First-principles data

crystal, symmetry, system, method, result
Ru2BaP2, No. 139, -, RPBE, electronic DOS in a window of about ±0.2 eV centered on the Fermi energy 0.351 states/eV per atom
ordered Zr0.5Ti0.5TaSi2, No. 47, at a pressure of 6 GPa, GGA-PBE, electronic DOS in a window of about ±0.2 eV centered on the Fermi energy 0.484 states/eV per atom
PtMoS4, P2/m, at 2 GPa, r2SCAN+rVV10, electronic DOS in a window of about ±0.2 eV centered on the Fermi energy 0.530 states/eV per atom
Hf2V2GeSi, P4mm, -, GGA-PBEsol, electronic DOS in a window of about ±0.2 eV centered on the Fermi energy 0.430 states/eV per atom
La2MgGe2, No. 127, "ε = -3% along [110], all other strain components zero", GGA-PBEsol, "electronic DOS in a window of about ±0.2 eV centered on the Fermi energy 0.396 states/eV per atom; E_strain 9.455 meV atom⁻¹; uniaxial stress (+ tensile, − compressive) -3.961 GPa"
ordered Sn0.4Si0.1Ge0.5, No. 44, -1.5% [010] uniaxial strain, r²SCAN, "electronic DOS in a window of about ±0.2 eV centered on the Fermi energy 0.051 states/eV per atom; E_strain 1.845 meV atom⁻¹; uniaxial stress (+ tensile, − compressive) -1.455 GPa"
NiPt2Ru, No. 123, -, SCAN, electronic DOS in a window of about ±0.2 eV centered on the Fermi energy 1.359 states/eV per atom
Fe6PtGe, P4/mmm, -0.8% uniaxial strain along [001], WC, electronic DOS in a window of about ±0.2 eV centered on the Fermi energy 0.788 states/eV per atom; spin polarisation in the vicinity of the Fermi level -23.01 %; maximum atom-resolved spin moment 2.588 μB
Ba2BiTaO6, P4/mmm, -, TPSS, electronic DOS in a window of about ±0.2 eV centered on the Fermi energy 0.098 states/eV per atom
ordered Hf0.25Zr0.25Ti0.5Si, No. 47, at a pressure of 6 GPa, vdW-DF-C09, electronic DOS in a window of about ±0.2 eV centered on the Fermi energy 0.490 states/eV per atom
CuS, No. 131, +1.6% [100] uniaxial strain, optB88-vdW, "electronic DOS in a window of about ±0.2 eV centered on the Fermi energy 0.407 states/eV per atom; mean Fermi velocity ⟨vF⟩ 5.959 10⁵ m/s; E_strain 1.169 meV atom⁻¹; uniaxial stress (+ tensile, − compressive) 1.289 GPa"
CSiGe2, No. 160, -, GGA-PBEsol, electronic DOS in a window of about ±0.2 eV centered on the Fermi energy 0.122 states/eV per atom